First-principles data

1. Pb$_2$HgSr$_4$ in R$\bar{3}$m: r²SCAN cell parameter a 5.718 Å, c-axis lattice parameter 28.00 Å, density ρ 6.066 g/cm^3, mean distance to the closest neighbouring atom 3.476 Å
2. Al$_8$Ni$_2$Nb in Immm, biaxially strained by +3% in the (100) plane: r²SCAN cell parameter a 3.753 Å, b-axis lattice constant 7.385 Å, c-axis lattice parameter 12.13 Å, density ρ 4.211 g/cm^3, mean distance to the closest neighbouring atom 2.586 Å, d$_{min}$(Ni–first shell) 2.527 Å
3. ferrocene (C$_{10}$H$_{10}$Fe) in P2$_1$/c: HSE06+D3 cell parameter a 5.747 Å, b-axis lattice constant 8.166 Å, c-axis lattice parameter 10.03 Å, density ρ 1.600 g/cm^3, mean distance to the closest neighbouring atom 1.124 Å, interaxial angle β in the conventional cell 124.9 degrees
4. Al5PSb4 in I-4, at 1.5 GPa: HSE cell parameter a 9.443 Å, c-axis lattice parameter 5.978 Å, density ρ 4.068 g/cm^3, mean distance to the closest neighbouring atom 2.508 Å, d$_{min}$(P–first shell) 2.383 Å, longest center-to-vertex distance in the P coordination polyhedron 2.383 Å
5. In3GaPAs3 in P3m1, +1.5% biaxial strain in the (0001) plane: r²SCAN cell parameter a 4.258 Å, c-axis lattice parameter 13.74 Å, density ρ 5.157 g/cm^3, mean distance to the closest neighbouring atom 2.559 Å, d$_{min}$(P–first shell) 2.564 Å, longest center-to-vertex distance in the P coordination polyhedron 2.590 Å
6. PdO2F5 in P1, at 1.5 GPa: r2SCAN+D3(BJ) cell parameter a 3.963 Å, c-axis lattice parameter 6.118 Å, density ρ 4.114 g/cm^3, mean distance to the closest neighbouring atom 1.729 Å, change in cell volume -3.756 %
7. Ni3Si4 in C2/m, +1.2% biaxial strain in the (010) plane: r²SCAN cell parameter a 10.90 Å, b-axis lattice constant 3.574 Å, c-axis lattice parameter 4.688 Å, density ρ 5.410 g/cm^3, mean distance to the closest neighbouring atom 2.317 Å, d$_{min}$(Ni–first shell) 2.295 Å
8. Bi2OSe2 in P4/nmm, at 2 GPa: rev-vdW-DF2 cell parameter a 4.039 Å, c-axis lattice parameter 14.41 Å, density ρ 8.361 g/cm^3, mean distance to the closest neighbouring atom 2.587 Å, average distance from the Se site to its first coordination shell 2.849 Å